formula  space group  functional  remark  formation enthalpy [eV per atom]
Mn2FeHf3Sb6  P-31m  DFT-LDA  doubtful: it includes the strain energy of another functional's geometry  -0.1
AlAs4GaIn4Sb2  P1, triclinic  r²SCAN+SOC  doubtful: it includes the strain energy of another functional's geometry  -0.4
Bi2GeSnTe5  R3m, rhombohedral  r2SCAN meta-GGA  doubtful: it includes the strain energy of another functional's geometry  -0.2
AlMo3PdTi3  R3, rhombohedral  r2SCAN meta-GGA  -  -0.3
AuLaS2  C2/m, monoclinic  GGA-PBEsol  -  -1.3
Mn5Pt  Cmmm  TM  doubtful: it includes the strain energy of another functional's geometry  0.0
Cd2S2Te3Zn3  Cm, monoclinic  HSE06 hybrid DFT  -  -0.7
BiLu3O6Sb2  C2/m, monoclinic  SevenNet-0 (machine-learned potential)  -  -2.4
CaN4Sb4Sr3  Cm, monoclinic  optB86b-vdW  doubtful: it includes the strain energy of another functional's geometry  -0.6
MgRh3In2  P-3m1  MACE-MPA-0 (machine-learned potential)  -  -0.5
Al3B2N2P3  R3m, rhombohedral  BLYP  doubtful: it includes the strain energy of another functional's geometry  -0.4
Cu2O2S2Sr2Zn  I4/mmm, tetragonal  MS2  doubtful: it includes the strain energy of another functional's geometry  -1.5
AuIn4Ni3  Im-3m, cubic  GGA-PBEsol  -  -0.1
AlB3N3P  Cm, monoclinic  GGA-PBEsol  -  -0.7
AgAu2MnS4  I-42m, tetragonal  DFT-LDA  doubtful: it includes the strain energy of another functional's geometry  -0.1
IK2O6Y  Fm-3m, cubic  BLYP  -  -1.7
Pb4Se5Sn  C2/m, monoclinic  DFT-LDA  -  -0.5
WGe2  I4/mmm  GGA-PBEsol  -  0.0
Br3Cs3IRb  Amm2, orthorhombic  r²SCAN+D3(BJ)-ATM  doubtful: it includes the strain energy of another functional's geometry  -2.1
In2Al5N4As3  R3m  r2SCAN meta-GGA  -  -0.7
Al2MoNi3  P4/mmm, tetragonal  BEEF-vdW  -  -0.4
HgZnSe2  Pna21  HSE06 hybrid DFT  -  -0.6
MgS3Zn2  P31m, trigonal  AM05  -  -0.9
VTiSi2C4  P3m1  RPA@r²SCAN  -  -0.1